DFT results

## Y2RuO5 (space group P21/c)
r2SCAN results
density ρ: 6.34 g/cm3
energy relative to the most stable decomposition products: 93 meV per atom
atomization energy per atom: 6.41 eV/atom
D(EF): 0.20 per eV per atom

## monoclinic K1 S2 Sb1 (space group C2/c)
r2SCAN+rVV10 results
density ρ: 3.26 g/cm3
energy relative to the most stable decomposition products: -24 meV per atom
atomization energy per atom: 3.34 eV/atom
measured: density 3.19 g/cm³ (direct density measurement)